As4Se2S3 (space group C2/c, no. 15) (under uniaxial strain of -3.6% in the [100] direction, other dimensions fixed) was studied in rev-vdW-DF2, where its hole mass (harmonic mean over directions) equals 0.273 m_e, its median energy of the optical transitions equals 2.940 eV, its energy relative to the unstrained cell equals 7.775 meV/atom and its uniaxial stress, positive in tension equals -2.852 GPa.

Within PBEsol+DMFT, CrRh2Pb intermetallic (space group I4/mmm, no. 139) ((001) biaxial strain, ε = +1%) is found to have a largest lasting moment of a d shell in the paramagnet of 3.804 μB and a largest instantaneous moment of a d shell of 3.985 μB.

CrMoIr2 (space group P2/m) was studied in OFR2, where its reflectance at 589 nm equals 64.50 %, its refractive index at 589 nm equals 5.126, its extinction coefficient at 589 nm equals 4.498, its refractive index at 193 nm equals 1.010 and its extinction coefficient at 193 nm equals 2.829.

Within PBEsol, strontium metatantalate (SrTa2O6) (space group P4/mmm, no. 123) ((001) biaxial strain, ε = +2%) (remark: doubtful) is found to have a mean electron mass of 0.41 m_e.

Within PBEsol, UCu2 intermetallic (space group Cmcm, no. 63) is found to have a density of 12.73 g/cm³, a mean distance to the nearest neighbour of 2.541 Å, a lattice constant a of 3.937 Å, a lattice constant b of 10.07 Å, a lattice constant c of 4.808 Å and a mean distance from the Cu site to its first shell of neighbours of 2.674 Å.

Within rVV10, SiMnSe4 (space group C2/m, no. 12) ((100) biaxial strain, ε = +1%) is found to have a volume of 22 Å³/atom.

Within r2SCAN, Co3CuSe4S4 (space group C2/m, no. 12) is found to have a lattice constant a of 9.787 Å, a lattice constant b of 6.923 Å, a lattice constant c of 7.700 Å, a density of 5.530 g/cm³, a mean distance to the nearest neighbour of 2.278 Å and a β of the conventional cell of 128.0 °.

ReNiSn (space group F-43m) was studied in PBEsol, where its elastic constant C12 equals 137.9 GPa, its elastic constant C44 equals 49.84 GPa, its largest spin moment on one atom equals 1.645 μB, its Poisson's ratio (Hill average) equals 0.364, its longitudinal speed of sound in a polycrystal equals 4.500 km/s and its transverse speed of sound in a polycrystal equals 2.078 km/s.

Within HSE12s, Sr3Al intermetallic (space group P4/mmm, no. 123) is found to have an elastic constant C13 of 11.94 GPa, an elastic constant C33 of 23.52 GPa, an elastic constant C44 of 15.51 GPa, a longitudinal speed of sound in a polycrystal of 3.457 km/s, a transverse speed of sound in a polycrystal of 2.070 km/s and an elastic Debye temperature of 194.0 K.

Within vdW-DF-cx, Ta2Ir5Mn (space group Amm2) is found to have a calculated band gap of 0.0 eV.

Within r2SCAN, the strontium gold titanium selenide Sr2Au2TiSe5 (space group C2/m, no. 12) is found to have an energy of formation of -1.2 eV/atom.

NiPdSe2 (space group Pnnm) was studied in vdW-DF2, where its density of states within about 0.2 eV of the Fermi level equals 0.557 states/eV per atom.